Calculated properties

When tetragonal Hf-Mo-Sn compound HfMoSn (I4mm) is calculated with PET-OMat-S (machine-learned potential), the energy of formation is -0.16 eV/atom.
When ZnInGaS4 (I-4) is calculated with r2SCAN+D3(BJ), the energy of formation is -0.92 eV/atom.
We ran PET-OMat-S (machine-learned potential) on orthorhombic Ti-Ir-Cu compound Ti2IrCu5 (C222) and found that its energy of formation is -0.23 eV/atom.
We ran WC on orthorhombic Ti2IrSi5 (titanium iridium silicide) (C222) (remark: doubtful: it includes the strain energy of another functional's geometry) and found that its energy of formation is -0.55 eV/atom.
We ran TM on rhombohedral HfSH2 (R3m) and found that its energy of formation is -1.00 eV/atom.
We ran vdW-DF3-opt2 on trigonal Ca-Sc-Cu-Ga compound CaScCu2Ga2 (P-3m1) and found that its energy of formation is -0.49 eV/atom.
We ran DFT (r2SCAN) on tetragonal Hf-Rh-Pt compound Hf3Rh2Pt (P4/mmm) and found that its energy of formation is -0.91 eV/atom.
When tetragonal Ni-Pt-Al compound NiPtAl2 (P4/mmm) is calculated with DFT (r2SCAN), the energy of formation is -0.82 eV/atom.
We ran PET-OMAD-S (machine-learned potential) on rhombohedral NaInS2 (sodium indium sulfide) (R-3m) and found that its energy of formation is -0.91 eV/atom.
When trigonal Zn3Zr2TiN6 (zinc zirconium titanium nitride) (P31m) is calculated with r2SCAN+D3(BJ)-ATM, the energy of formation is -1.12 eV/atom.
We ran DFT (PBEsol) on TiAuZnGa (Pmmm) and found that its energy of formation is -0.39 eV/atom.
When tetragonal Nb-W compound NbW3 (P4/mmm) is calculated with mBEEF, the energy of formation is -0.07 eV/atom.
When orthorhombic BaAl2Se2Te2 (Cccm) is calculated with DFT (r2SCAN), the energy of formation is -1.29 eV/atom.
We ran DFT (PBEsol) on FeB2 (Pmmn) and found that its energy of formation is -0.34 eV/atom.
When tetragonal Mg-Sc-Zn compound Mg2ScZn (P4mm) is calculated with DFT (r2SCAN), the energy of formation is -0.15 eV/atom.
We ran DFT (PBEsol) on monoclinic ScVO4 (scandium vanadium oxide) (P2/c) and found that its energy of formation is -2.91 eV/atom.
When hexagonal Hf-Al compound Hf2Al (P6_3/mmc) is calculated with SevenNet-l3i5 (machine-learned potential), the energy of formation is -0.29 eV/atom.
We ran MS2 on hexagonal Sc-Hf-Ta compound ScHf3Ta2 (P-62m) (remark: doubtful: it includes the strain energy of another functional's geometry) and found that its energy of formation is 0.16 eV/atom.
When BaAgGa3 (I4mm) is calculated with DFT (PBEsol), the energy of formation is -0.40 eV/atom.
We ran DFT (r2SCAN) on MoFe2Rh (I4/mmm) (remark: doubtful) and found that its energy of formation is 0.10 eV/atom.
We ran DFT (r2SCAN) on trigonal Li2AlO2F (P-3m1) and found that its energy of formation is -3.10 eV/atom.
When tetragonal Mn-Co-Ni compound MnCo5Ni2 (I4/mmm) is calculated with AM05 (remark: doubtful: it includes the strain energy of another functional's geometry), the energy of formation is 0.05 eV/atom.
When tetragonal Ca4Zr3O10 (calcium zirconium oxide) (I4/mmm) is calculated with DFT (r2SCAN), the energy of formation is -3.37 eV/atom.
We ran DFT (r2SCAN) on cubic V-Ir-Sn compound VIrSn (F-43m) and found that its energy of formation is -0.41 eV/atom.
When AgAsSnS4 (Imma) is calculated with DFT (PBEsol), the energy of formation is -0.27 eV/atom.
We ran DFT (PBEsol) on trigonal LaScN2 (lanthanum scandium nitride) (P3m1) and found that its energy of formation is -1.54 eV/atom.
We ran DFT (r2SCAN) on monoclinic Ba-Cu-Au compound Ba8CuAu3 (C2/m) and found that its energy of formation is -0.40 eV/atom.
When monoclinic Na2ScSbSe4 (P2/m) is calculated with MS0, the energy of formation is -1.20 eV/atom.
When tetragonal Ti-Ir-Rh-In compound TiIrRhIn (I-4m2) is calculated with r2SCAN+SOC, the energy of formation is -0.72 eV/atom.
When rhombohedral Ba-Bi compound Ba3Bi2 (R-3) is calculated with DFT (r2SCAN), the energy of formation is -1.18 eV/atom.
We ran AM05 on tetragonal MgCdSi2Sb4 (I-4) and found that its energy of formation is 0.04 eV/atom.
We ran hybrid DFT (HSE06) on ZnTa3B8 (P6/mmm) (remark: doubtful: it includes the strain energy of another functional's geometry) and found that its energy of formation is -0.48 eV/atom.